Computed values

Formula	Symmetry	Method	Bulk modulus [GPa]
ordered InSbSe₀.₅S₀.₅Te₂	P2/m	HSE06+D3(BJ)	45